Zr4TaAl3 (I4/mcm), (411) surface plane / r²SCAN / surface energy σ: 1.95 J/m^2
Sm4InS2 (Cmcm), (023) surface plane / r2SCAN+rVV10 / surface energy σ: 1.11 J/m^2
CaIr3B2 (P6/mmm), (10-11) surface plane / r²SCAN / surface energy σ: 2.05 J/m^2
B19 TiPd, (110) surface plane / r²SCAN / surface energy σ: 1.89 J/m^2
half-Heusler MnPtSb, (100) surface plane / r²SCAN / surface energy σ: 1.24 J/m^2
Mn3Ir5 (Cmmm), (111) surface / r²SCAN / surface energy σ: 2.62 J/m^2
Rh7Pt2 (P-31m), (2-1-12) surface plane / r²SCAN / surface energy σ: 2.35 J/m^2
KBePO4 (Pna21), (100) surface plane / r²SCAN / surface energy σ: 0.57 J/m^2
Ti3Nb2Mo (P21/m), (012) surface plane / r²SCAN / surface energy σ: 2.31 J/m^2
Ca3BiP (Pm-3m), (310) surface / r2SCAN+rVV10 (remark: perhaps lowered by a distortion) / surface energy σ: 0.66 J/m^2
stannite Cu2ZnSiTe4 (I-42m), (001) surface plane / r2SCAN+rVV10 / surface energy σ: 0.52 J/m^2
CaRh5P3 (Cmcm), (113) surface plane / r²SCAN / surface energy σ: 1.39 J/m^2
NbSi (Pnma), (110) surface plane / r²SCAN / surface energy σ: 1.67 J/m^2
orthorhombic BiFeO3, (110) surface plane / r2SCAN+U / surface energy σ: 0.88 J/m^2
rock-salt ZrC, (100) surface plane / r²SCAN / surface energy σ: 1.71 J/m^2; vs measured: ZrC (Fm-3m): mean surface energy = 0.9 J/m²
BaCa2O3 (P-3m1), (10-12) surface plane / r²SCAN / surface energy σ: 0.50 J/m^2